Calculated properties

PET-MAD, harmonic, on a structure that the potential relaxed and DFT didn't run on Ba3Y2P4 (C2/m) finished: lowest Γ-point optical phonon frequency from a machine-learned potential (negative if imaginary) = 9 cm^-1, MLIP highest zone-center phonon frequency without the non-analytical correction = 323 cm^-1, lowest vibrational wavenumber among modes that double the unit cell (machine-learned force field, negative when imaginary) = -41 cm^-1, wavenumber of the largest imaginary mode from a machine-learned force field (written as negative, 0 if absent) = -41 cm^-1, upper limit of the phonon spectrum predicted by an ML potential = 323 cm^-1
PET-MAD, harmonic, on a structure that the potential relaxed and DFT didn't run on Ir2WTe6 (P-1) finished: lowest Γ-point optical phonon frequency from a machine-learned potential (negative if imaginary) = 41 cm^-1, MLIP highest zone-center phonon frequency without the non-analytical correction = 218 cm^-1, lowest vibrational wavenumber among modes that double the unit cell (machine-learned force field, negative when imaginary) = 5 cm^-1, wavenumber of the largest imaginary mode from a machine-learned force field (written as negative, 0 if absent) = 0 cm^-1, upper limit of the phonon spectrum predicted by an ML potential = 219 cm^-1, ⟨ωph⟩ (ML potential) = 122 cm^-1
PET-MAD, harmonic, on a structure that the potential relaxed and DFT didn't run on IrZn4C3 (P-3) finished: lowest Γ-point optical phonon frequency from a machine-learned potential (negative if imaginary) = 6 cm^-1, MLIP highest zone-center phonon frequency without the non-analytical correction = 1553 cm^-1, lowest vibrational wavenumber among modes that double the unit cell (machine-learned force field, negative when imaginary) = -42 cm^-1, wavenumber of the largest imaginary mode from a machine-learned force field (written as negative, 0 if absent) = -42 cm^-1, upper limit of the phonon spectrum predicted by an ML potential = 1571 cm^-1
PET-MAD, harmonic, on a structure that the potential relaxed and DFT didn't run on Hf2PNS (P3m1) finished: lowest Γ-point optical phonon frequency from a machine-learned potential (negative if imaginary) = 5 cm^-1, MLIP highest zone-center phonon frequency without the non-analytical correction = 625 cm^-1, lowest vibrational wavenumber among modes that double the unit cell (machine-learned force field, negative when imaginary) = 1 cm^-1, wavenumber of the largest imaginary mode from a machine-learned force field (written as negative, 0 if absent) = 0 cm^-1, upper limit of the phonon spectrum predicted by an ML potential = 684 cm^-1, ⟨ωph⟩ (ML potential) = 272 cm^-1
PET-OMat, harmonic, on a structure that the potential relaxed and DFT didn't run on CaIr2O5 (Pnnm) finished: lowest Γ-point optical phonon frequency from a machine-learned potential (negative if imaginary) = 34 cm^-1, MLIP highest zone-center phonon frequency without the non-analytical correction = 712 cm^-1, lowest vibrational wavenumber among modes that double the unit cell (machine-learned force field, negative when imaginary) = 19 cm^-1, wavenumber of the largest imaginary mode from a machine-learned force field (written as negative, 0 if absent) = 0 cm^-1, upper limit of the phonon spectrum predicted by an ML potential = 718 cm^-1, ⟨ωph⟩ (ML potential) = 375 cm^-1
PET-MAD, harmonic, on a structure that the potential relaxed and DFT didn't run on Mg4BAsSe4 (Cmc21) finished: lowest Γ-point optical phonon frequency from a machine-learned potential (negative if imaginary) = 14 cm^-1, MLIP highest zone-center phonon frequency without the non-analytical correction = 689 cm^-1, lowest vibrational wavenumber among modes that double the unit cell (machine-learned force field, negative when imaginary) = 7 cm^-1, wavenumber of the largest imaginary mode from a machine-learned force field (written as negative, 0 if absent) = 0 cm^-1, upper limit of the phonon spectrum predicted by an ML potential = 689 cm^-1, ⟨ωph⟩ (ML potential) = 215 cm^-1
PET-OMat, harmonic, on a structure that the potential relaxed and DFT didn't run on HoTi3Sn (Pmma) finished: lowest Γ-point optical phonon frequency from a machine-learned potential (negative if imaginary) = 18 cm^-1, MLIP highest zone-center phonon frequency without the non-analytical correction = 270 cm^-1, lowest vibrational wavenumber among modes that double the unit cell (machine-learned force field, negative when imaginary) = 9 cm^-1, wavenumber of the largest imaginary mode from a machine-learned force field (written as negative, 0 if absent) = 0 cm^-1, upper limit of the phonon spectrum predicted by an ML potential = 270 cm^-1, ⟨ωph⟩ (ML potential) = 152 cm^-1
PET-MAD, harmonic, on a structure that the potential relaxed and DFT didn't run on TaN2 (C2/m) finished: lowest Γ-point optical phonon frequency from a machine-learned potential (negative if imaginary) = -86 cm^-1, MLIP highest zone-center phonon frequency without the non-analytical correction = 2391 cm^-1, lowest vibrational wavenumber among modes that double the unit cell (machine-learned force field, negative when imaginary) = -111 cm^-1, wavenumber of the largest imaginary mode from a machine-learned force field (written as negative, 0 if absent) = -111 cm^-1, upper limit of the phonon spectrum predicted by an ML potential = 2391 cm^-1
PET-MAD, harmonic, on a structure that the potential relaxed and DFT didn't run on NbCu4 (Pmma) finished: lowest Γ-point optical phonon frequency from a machine-learned potential (negative if imaginary) = 8 cm^-1, MLIP highest zone-center phonon frequency without the non-analytical correction = 276 cm^-1, lowest vibrational wavenumber among modes that double the unit cell (machine-learned force field, negative when imaginary) = 3 cm^-1, wavenumber of the largest imaginary mode from a machine-learned force field (written as negative, 0 if absent) = 0 cm^-1, upper limit of the phonon spectrum predicted by an ML potential = 292 cm^-1, ⟨ωph⟩ (ML potential) = 172 cm^-1
a learned potential, harmonic, on a structure that the potential relaxed and DFT didn't run on NiTiB6N6F6 (P312) finished: lowest Γ-point optical phonon frequency from a machine-learned potential (negative if imaginary) = 7 cm^-1, MLIP highest zone-center phonon frequency without the non-analytical correction = 1393 cm^-1, lowest vibrational wavenumber among modes that double the unit cell (machine-learned force field, negative when imaginary) = 3 cm^-1, wavenumber of the largest imaginary mode from a machine-learned force field (written as negative, 0 if absent) = 0 cm^-1, upper limit of the phonon spectrum predicted by an ML potential = 1561 cm^-1, ⟨ωph⟩ (ML potential) = 633 cm^-1
PET-OMat, harmonic, on a structure that the potential relaxed and DFT didn't run on Gd2MgO4 (P-3m1) finished: lowest Γ-point optical phonon frequency from a machine-learned potential (negative if imaginary) = 53 cm^-1, MLIP highest zone-center phonon frequency without the non-analytical correction = 577 cm^-1, lowest vibrational wavenumber among modes that double the unit cell (machine-learned force field, negative when imaginary) = 30 cm^-1, wavenumber of the largest imaginary mode from a machine-learned force field (written as negative, 0 if absent) = 0 cm^-1, upper limit of the phonon spectrum predicted by an ML potential = 577 cm^-1, ⟨ωph⟩ (ML potential) = 296 cm^-1
PET-MAD, harmonic, on a structure that the potential relaxed and DFT didn't run on RuPoBr6 (P-31c) finished: lowest Γ-point optical phonon frequency from a machine-learned potential (negative if imaginary) = 14 cm^-1, MLIP highest zone-center phonon frequency without the non-analytical correction = 208 cm^-1, lowest vibrational wavenumber among modes that double the unit cell (machine-learned force field, negative when imaginary) = 10 cm^-1, wavenumber of the largest imaginary mode from a machine-learned force field (written as negative, 0 if absent) = 0 cm^-1, upper limit of the phonon spectrum predicted by an ML potential = 212 cm^-1, ⟨ωph⟩ (ML potential) = 112 cm^-1
PET-MAD, harmonic, on a structure that the potential relaxed and DFT didn't run on WSi3 (Pmma) finished: lowest Γ-point optical phonon frequency from a machine-learned potential (negative if imaginary) = 42 cm^-1, MLIP highest zone-center phonon frequency without the non-analytical correction = 519 cm^-1, lowest vibrational wavenumber among modes that double the unit cell (machine-learned force field, negative when imaginary) = 14 cm^-1, wavenumber of the largest imaginary mode from a machine-learned force field (written as negative, 0 if absent) = 0 cm^-1, upper limit of the phonon spectrum predicted by an ML potential = 519 cm^-1, ⟨ωph⟩ (ML potential) = 293 cm^-1
PET-MAD, harmonic, on a structure that the potential relaxed and DFT didn't run on YMo5 (P4/mmm) finished: lowest Γ-point optical phonon frequency from a machine-learned potential (negative if imaginary) = 6 cm^-1, MLIP highest zone-center phonon frequency without the non-analytical correction = 237 cm^-1, lowest vibrational wavenumber among modes that double the unit cell (machine-learned force field, negative when imaginary) = -25 cm^-1, wavenumber of the largest imaginary mode from a machine-learned force field (written as negative, 0 if absent) = -25 cm^-1, upper limit of the phonon spectrum predicted by an ML potential = 237 cm^-1
PET-MAD, harmonic, on a structure that the potential relaxed and DFT didn't run on Sr2YBiSe5 (C2/m) finished: lowest Γ-point optical phonon frequency from a machine-learned potential (negative if imaginary) = 43 cm^-1, MLIP highest zone-center phonon frequency without the non-analytical correction = 187 cm^-1, lowest vibrational wavenumber among modes that double the unit cell (machine-learned force field, negative when imaginary) = 25 cm^-1, wavenumber of the largest imaginary mode from a machine-learned force field (written as negative, 0 if absent) = 0 cm^-1, upper limit of the phonon spectrum predicted by an ML potential = 212 cm^-1, ⟨ωph⟩ (ML potential) = 116 cm^-1
PET-MAD, harmonic, on a structure that the potential relaxed and DFT didn't run on WCu (P-1) finished: lowest Γ-point optical phonon frequency from a machine-learned potential (negative if imaginary) = 7 cm^-1, MLIP highest zone-center phonon frequency without the non-analytical correction = 289 cm^-1, lowest vibrational wavenumber among modes that double the unit cell (machine-learned force field, negative when imaginary) = 3 cm^-1, wavenumber of the largest imaginary mode from a machine-learned force field (written as negative, 0 if absent) = 0 cm^-1, upper limit of the phonon spectrum predicted by an ML potential = 289 cm^-1, ⟨ωph⟩ (ML potential) = 155 cm^-1
PET-MAD, harmonic, on a structure that the potential relaxed and DFT didn't run on AlTi3N5 (C2/m) finished: lowest Γ-point optical phonon frequency from a machine-learned potential (negative if imaginary) = 110 cm^-1, MLIP highest zone-center phonon frequency without the non-analytical correction = 922 cm^-1, lowest vibrational wavenumber among modes that double the unit cell (machine-learned force field, negative when imaginary) = 51 cm^-1, wavenumber of the largest imaginary mode from a machine-learned force field (written as negative, 0 if absent) = 0 cm^-1, upper limit of the phonon spectrum predicted by an ML potential = 922 cm^-1, ⟨ωph⟩ (ML potential) = 431 cm^-1
PET-OMat, harmonic, on a structure that the potential relaxed and DFT didn't run on WFeBi2 (P-3m1) finished: lowest Γ-point optical phonon frequency from a machine-learned potential (negative if imaginary) = -6 cm^-1, MLIP highest zone-center phonon frequency without the non-analytical correction = 293 cm^-1, lowest vibrational wavenumber among modes that double the unit cell (machine-learned force field, negative when imaginary) = -5 cm^-1, wavenumber of the largest imaginary mode from a machine-learned force field (written as negative, 0 if absent) = -6 cm^-1, upper limit of the phonon spectrum predicted by an ML potential = 293 cm^-1
PET-MAD, harmonic, on a structure that the potential relaxed and DFT didn't run on Pd3InAs3 (Pm) finished: lowest Γ-point optical phonon frequency from a machine-learned potential (negative if imaginary) = 11 cm^-1, MLIP highest zone-center phonon frequency without the non-analytical correction = 259 cm^-1, lowest vibrational wavenumber among modes that double the unit cell (machine-learned force field, negative when imaginary) = 6 cm^-1, wavenumber of the largest imaginary mode from a machine-learned force field (written as negative, 0 if absent) = 0 cm^-1, upper limit of the phonon spectrum predicted by an ML potential = 259 cm^-1, ⟨ωph⟩ (ML potential) = 152 cm^-1
PET-OMat, harmonic, on a structure that the potential relaxed and DFT didn't run on ZnSc2CrO6 (P-1) finished: lowest Γ-point optical phonon frequency from a machine-learned potential (negative if imaginary) = 85 cm^-1, MLIP highest zone-center phonon frequency without the non-analytical correction = 713 cm^-1, lowest vibrational wavenumber among modes that double the unit cell (machine-learned force field, negative when imaginary) = 74 cm^-1, wavenumber of the largest imaginary mode from a machine-learned force field (written as negative, 0 if absent) = 0 cm^-1, upper limit of the phonon spectrum predicted by an ML potential = 737 cm^-1, ⟨ωph⟩ (ML potential) = 346 cm^-1
PET-OMat, harmonic, on a structure that the potential relaxed and DFT didn't run on CrIrSi2 (P21/c) finished: lowest Γ-point optical phonon frequency from a machine-learned potential (negative if imaginary) = 100 cm^-1, MLIP highest zone-center phonon frequency without the non-analytical correction = 444 cm^-1, lowest vibrational wavenumber among modes that double the unit cell (machine-learned force field, negative when imaginary) = 78 cm^-1, wavenumber of the largest imaginary mode from a machine-learned force field (written as negative, 0 if absent) = 0 cm^-1, upper limit of the phonon spectrum predicted by an ML potential = 444 cm^-1, ⟨ωph⟩ (ML potential) = 251 cm^-1
PET-MAD, harmonic, on a structure that the potential relaxed and DFT didn't run on YCu3Ge2 (P4/nmm) finished: lowest Γ-point optical phonon frequency from a machine-learned potential (negative if imaginary) = 10 cm^-1, MLIP highest zone-center phonon frequency without the non-analytical correction = 264 cm^-1, lowest vibrational wavenumber among modes that double the unit cell (machine-learned force field, negative when imaginary) = 5 cm^-1, wavenumber of the largest imaginary mode from a machine-learned force field (written as negative, 0 if absent) = 0 cm^-1, upper limit of the phonon spectrum predicted by an ML potential = 280 cm^-1, ⟨ωph⟩ (ML potential) = 155 cm^-1
PET-MAD, harmonic, on a structure that the potential relaxed and DFT didn't run on AgGaSn2Bi4 (Cm) finished: lowest Γ-point optical phonon frequency from a machine-learned potential (negative if imaginary) = 3 cm^-1, MLIP highest zone-center phonon frequency without the non-analytical correction = 203 cm^-1, lowest vibrational wavenumber among modes that double the unit cell (machine-learned force field, negative when imaginary) = -46 cm^-1, wavenumber of the largest imaginary mode from a machine-learned force field (written as negative, 0 if absent) = -46 cm^-1, upper limit of the phonon spectrum predicted by an ML potential = 203 cm^-1
PET-MAD, harmonic, on a structure that the potential relaxed and DFT didn't run on Mg3SbP (P63cm) finished: lowest Γ-point optical phonon frequency from a machine-learned potential (negative if imaginary) = 47 cm^-1, MLIP highest zone-center phonon frequency without the non-analytical correction = 448 cm^-1, lowest vibrational wavenumber among modes that double the unit cell (machine-learned force field, negative when imaginary) = 31 cm^-1, wavenumber of the largest imaginary mode from a machine-learned force field (written as negative, 0 if absent) = 0 cm^-1, upper limit of the phonon spectrum predicted by an ML potential = 448 cm^-1, ⟨ωph⟩ (ML potential) = 198 cm^-1